First-principles data

- rutile HfO2, ISPIN = 1: PBE theoretical energy band gap 3.9 eV [measured: HfO2 (phase not stated): band gap = 5.6 eV (approximate, gate dielectric)]